Calculated properties

Within MACE-MPA-0 (machine-learned potential), phosphorus incorporated on the oxygen sublattice (site 2 of 4) in monoclinic ScCu4In3O8 [P2/m, monoclinic] (1 in 16) is found to have a substitution energy E_sub of 4.28 eV.

rhombohedral NiCu3 [R-3m, rhombohedral] was studied in r2SCAN+rVV10, where its volume equals 11.0 A^3/atom.